[r2SCAN] Ba2NiSi3 in Fmmm: NN Ni–Si separation = 2.31 Å, NN Ba–Si separation = 3.44 Å
[r2SCAN] Ca2AgGa3Al4 in P-4m2: resistivity–mean free path product along the worst axis = 95.2 ×10⁻¹⁶ Ω m²